Task: estimate the HSE06 result for C$_{20}$H$_{24}$N$_{2}$O$_{10}$ (P$\bar{1}$, no. 2).
Answer: calculated energy gap 3.08 eV

Q: What does r2SCAN+rVV10 give for C$_{12}$H$_{14}$N$_{2}$OS (P$\bar{1}$, no. 2)?
A: The cell volume per atom is 9.2 Å^3/atom.

Q: What does r2SCAN+rVV10 give for NaCd$_{2}$InTe$_{4}$ (I$\bar{4}$2m, no. 121)?
A: The cell volume per atom is 36.0 Å^3/atom.

Task: estimate the r2SCAN+rVV10 result for Hg$_{5}$Te$_{4}$Se (R3m, no. 160).
Answer: 4p orbital population per Se atom (occupied states) 4.9 and band center ε_4p − E$_{F}$ of occupied Se states -2.81 eV

Task: estimate the r2SCAN shifted to the HSE06 gap result for AgAlO$_{2}$ (I$\bar{4}$2d, no. 122).
Answer: n(0) 1.89, electronic part of the relative permittivity (ε$_{el}$) 3.56, refractive index at a wavelength of 589 nm 1.94, zero-frequency electronic birefringence Δn(0) 0.012, Δn(589 nm) 0.016 and direct optical absorption onset E$_{onset}$ at 1 μm⁻¹ 2.77 eV

Q: What does r2SCAN give for BaAmO3 (C2/c)?
A: The magnetic moment per atom is 0.00 Bohr magnetons per atom.

Task: estimate the r2SCAN shifted to the HSE06 gap result for BaAlRuO$_{6}$ (P312, no. 149).
Answer: calculated blueshift of the absorption onset from the bandgap 0.08 eV, direct optical absorption onset E$_{onset}$ at 10 μm⁻¹ 2.37 eV, absorption coefficient at 589 nm from direct transitions 8.7 per μm and maximum theoretical PV efficiency for a 0.5-micrometer-thick absorber (direct absorption only) 25.2 %

Q: What does r2SCAN give for LiMg$_{4}$PdAu$_{2}$ (R$\bar{3}$m, no. 166)?
A: The interband contribution to ε$_{2}$ at 0.5 eV is 110, the interband contribution to ε$_{2}$ at 0.75 eV is 66, the interband contribution to ε$_{2}$ at 1 eV is 46, the interband contribution to ε$_{2}$ at 1.25 eV is 21, the interband contribution to ε$_{2}$ at 1.5 eV is 13 and the interband contribution to ε$_{2}$ at 2 eV is 6.2.